Calculated properties

Compound & Space group & System & Method & Result \\
\hline
Ge₂BiSbTe₅ & R3m & under 1.5 GPa pressure & rev-vdW-DF2 & dilatation ΔV/V -3.961 % \\
AlBN2 & Cm & +1% biaxial strain in the (001) plane & GW (G0W0@PBE) & calculated smallest valence-to-conduction band gap at the same k-point 3.998 eV \\
NiFeB₂ & Pmc2₁ & - & PBEsol & cell volume per atom 7.7 Å³/atom \\
LaBiAl2O6 & I-42m & - & SevenNet-l3i5 (machine-learned potential) & formation energy -2.68 eV/atom \\